- Ni2Ge(100)/Sc5Si3(0001): r2SCAN+rVV10 interfacial work of separation 3.50 J m-2, shortest distance across the interface 2.36 Å, contact potential difference Φ(Ni2Ge) − Φ(Sc5Si3) 2.30 eV